1. Ru2Zn5Ca3O12 (space group R32, rhombohedral): r2SCAN (remark: doubtful: the cell and its end members may not have kept one structure) mixing enthalpy with respect to R-3c Ca4RuO6 and R-3c Zn4RuO6 -0.546 meV/atom